| Crystal | Symmetry | Case | Functional | Remark | Result |
|---|---|---|---|---|---|
| Mg2GeSiP4 | I-4 | - | r2SCAN meta-GGA | - | E_form -0.47 eV atom⁻¹ |
| CaBi2O4 | C2/c | - | r2SCAN meta-GGA | - | hole polaron level above the VBM 1.63 eV; self-trapped hole (STH) binding energy 0.622 eV |
| perovskite YVO3 | Pnma | (1 2 1) face | r2SCAN+U | - | adsorption energy of atomic hydrogen on a surface anion -0.22 eV |
| Hf4C3N | R-3m | (01-18) face | r2SCAN meta-GGA | - | DFT-r2SCAN adsorption energy of atomic oxygen -0.229 eV |
| intermetallic AgIn | Pnma | (2 1 1) face | RPBE | perhaps lowered by a distortion | surface formation energy 0.33 J/m² |
| intermetallic La3Rh2 | R-3 | (11-20) face | r2SCAN meta-GGA | - | workfunction 2.53 eV |
| LaCuSi (lanthanum copper silicide) | P63/mmc | (11-24) face | DFT (PBEsol) | - | surface formation energy 1.24 J/m² |
| Cd2In2Se5 (cadmium indium selenide) | R3m | - | r2SCAN+rVV10 | - | crystallographic density Dx 5.66 g cm⁻³; E_hull (compound itself excluded from the hull) 79 meV atom⁻¹; atomisation energy per atom 3.02 eV atom⁻¹; DOS(EF) 0.03 per eV per atom |